First-principles data

According to PBEsol, SnCdGe2Sb4 (space group Cm, No. 8) has a mean distance from the Sb site to its 2 nearest neighbours of 2.699 Å.